Calculated properties

With HSE06, we obtain for N_O point defect close to the interface of amorphous Al2O3 on amorphous InGaZn4O7 (5.2 Å into the amorphous Al2O3 from interface 1, at a site bonded to 3 Al) (remark: one site in one model; a metastable level; this method missed its lab check) an E(0/-1) − E_V, with E_V of amorphous Al2O3 of 2.18 eV and a depth of the (0/-1) defect level below the conduction band edge of amorphous Al2O3 of 3.25 eV. With HSE06, we obtain for oxygen vacancy with incorporated hydrogen near the interface between amorphous Al2O3 and the amorphous SiO2 beneath it (2.1 Å into the amorphous Al2O3 from interface 1) (remark: one site in one model; a metastable level; the glass itself may hold the carrier; the passivant doesn't stay bonded at the defect; its depth differs with its charge; this method missed its lab check) an E(+2/+1) − E_V, with E_V of amorphous Al2O3 of 0.97 eV. With HSE06, we obtain for arsenic on the aluminum site near the interface of Al2O3 on cation-terminated In0.5Ga0.5As(001) (3.2 Å into the amorphous Al2O3 from interface 1, the upper cation-terminated (001) face of In0.5Ga0.5As against Al2O3, at a site bonded to 4 O) (remark: one site in one model; one charge is only metastable; not converged with the cell's size; this method missed its lab check) an E(+1/0) − E_V, with E_V of amorphous Al2O3 of 1.05 eV and a depth of the (+1/0) defect level below the conduction band edge of amorphous Al2O3 of 4.39 eV. With HSE06, we obtain for oxygen interstitial close to the amorphous Al2O3/amorphous InGa3Zn2O8 interface (6.9 Å into the amorphous InGa3Zn2O8 from interface 2, bonded to 2 O at charge +2, bonded to 1 Ga + 2 In at charge -2) (remark: one site in one model; a metastable level; includes a wider rearrangement of the stack; the defect moves or rebonds away from this site; not converged with the cell's size; its depth differs with its charge; this method missed its lab check) an E(-1/-2) − E_V, with E_V of amorphous Al2O3 of 0.92 eV and a depth of the (-1/-2) defect level below the conduction band edge of amorphous Al2O3 of 4.51 eV. With HSE06, we obtain for an O vacancy near the interface of amorphous Al2O3 on ZnO(11-20) (5.3 Å into the amorphous Al2O3 from interface 2, at a site bonded to 3 Al) (remark: one site in one model; one charge is only metastable; a nearby site is lower; a lower state of another sort isn't counted; not converged with the cell's size; a lower structure may be missing; this method missed its lab check) an E(+2/0) − E_V, with E_V of amorphous Al2O3 of 3.74 eV and a depth of the (+2/0) defect level below the conduction band edge of amorphous Al2O3 of 1.69 eV.